Calculated properties

CsNaZn2P2 (P4mm) by LDA (remark: doubtful: it includes the strain energy of another functional's geometry) => E_f -0.39 eV per atom